First-principles data

compound; symmetry; case; method; remark; result
Zr4Pt4CN; C2/m; -; HSE06 hybrid DFT; -; computed E_gap 0.0 eV
Ni6PdCr; P4/mmm; -; optPBE-vdW; doubtful: it includes the strain energy of another functional's geometry; formation enthalpy 0.0 eV/atom
GdCoC2; Cc; -; r2SCAN meta-GGA; -; "electronic DOS in a window of about ±0.2 eV centered on the Fermi energy 0.256 states/eV per atom; spin polarization ratio near the Fermi energy 33.70 %; Hill shear modulus 91.46 GPa; aggregate Young's modulus Y (VRH) 234.3 GPa; highest spin magnetic moment among all atomic sites 6.968 μ_B; Poisson's ratio (Voigt–Reuss–Hill average) 0.281"
TaTi4Ge5; P4/mmm; -; r2SCAN meta-GGA; doubtful; refractive index at 193 nm 1.594
Al6InBN8; P3m1; -; DD-r²SCANH; -; computed E_gap 3.3 eV
CdCr2VO6; R3; -; WC; -; computed E_gap 0.0 eV
MoCrCN; P3m1; ε_biax = +2% in the (0001) plane, all other strains zero; DFT (PBEsol); -; "electronic DOS in a window of about ±0.2 eV centered on the Fermi energy 0.518 states/eV per atom; average band velocity magnitude at E_F 3.922 10⁵ m/s; elastic strain energy 17.47 meV per atom; average in-plane stress (tensile positive) 15.00 GPa"
NbLi3O4; I-42m; -; mBJ; -; reciprocal of the direction-averaged inverse hole effective mass 2.586 m0
ScSF; Pmmn; -; DFT-LDA; doubtful: it includes the strain energy of another functional's geometry; formation enthalpy -2.9 eV/atom
AuTi4AsN2; P-6m2; -; vdW-DF-cx; -; electronic DOS in a window of about ±0.2 eV centered on the Fermi energy 0.467 states/eV per atom
FeCu2Ga; Fm-3m; at 6 GPa; r2SCAN meta-GGA; -; "electronic DOS in a window of about ±0.2 eV centered on the Fermi energy 0.682 states/eV per atom; average band velocity magnitude at E_F 4.173 10⁵ m/s; spin polarization ratio near the Fermi energy -63.95 %; elastic constant C11 149.7 GPa; elastic constant C12 187.5 GPa; elastic constant C44 15.04 GPa"
NiIn2Co5; R3m; -; PET-OMat-S (machine-learned potential); -; "Hill shear modulus 41.39 GPa; aggregate Young's modulus Y (VRH) 112.0 GPa; elastic constant C11 167.8 GPa; elastic constant C12 102.8 GPa; elastic constant C13 94.32 GPa; elastic constant C33 235.0 GPa"
TiCa2S2Se2; I4/mmm; lattice parameters set to Ca2HfS2Se2 values; r2SCAN meta-GGA; -; "mean NN distance 2.619 angstrom; average Ti-site bond length (6 nearest neighbors) 2.479 angstrom"
Ni3Cu3Ga2; Pmmm; -; DFT (PBEsol); -; mean atomic volume 11 Å³ per atom
La2Si2O7; Fd-3m; -; DFT (PBEsol); -; lowest zone-center optical phonon frequency (negative if imaginary) 47.22 cm⁻¹
SbAs3Te6; P21/m; +2.4% biaxial strain in the (001) plane; HSE06 hybrid DFT; -; mean atomic volume 32 Å³ per atom
Pt3Mo; Pm-3m; biaxial ε_∥ = +0.75%, (001) plane; r2SCAN meta-GGA; -; mean atomic volume 16 Å³ per atom
FeRh5; P4/mmm; -; r²SCAN-L; not the ground state; "electronic DOS in a window of about ±0.2 eV centered on the Fermi energy 1.280 states/eV per atom; spin polarization ratio near the Fermi energy 2.03 %; highest spin magnetic moment among all atomic sites 2.696 μ_B"
Tl2Te; P-3m1; ε_biax = +4.5% in the (0001) plane, all other strains zero; DFT (PBEsol); doubtful: two programs disagree under PBEsol; elastic strain energy 23.02 meV per atom
Pt3Ta; I4/mmm; -; MACE-MPA-0 (machine-learned potential); without LO-TO splitting; highest optical phonon frequency at Γ 169 cm⁻¹
Zn2SnSeTe2; P3m1; -; r2SCAN meta-GGA; -; CBM effective mass 0.46 m0
Bi3Cd2MnS6; C2/m; -; MACE-MPA-0 (machine-learned potential); not the ground state; "Hill shear modulus 13.40 GPa; aggregate Young's modulus Y (VRH) 36.97 GPa; Poisson's ratio (Voigt–Reuss–Hill average) 0.379; polycrystalline longitudinal sound velocity 3.410 km s⁻¹; transverse acoustic velocity v_T in polycrystalline form 1.504 km s⁻¹; elastic-constant Debye temperature T_D 171.3 K"
Zn4HgSeTe4; Cm; P = 3 GPa; HSE06 hybrid DFT; -; mean atomic volume 27 Å³ per atom
AlAgS2O8; C2/m; -; MACE-MPA-0 (machine-learned potential); -; lowest zone-center optical phonon frequency (negative if imaginary) 28.69 cm⁻¹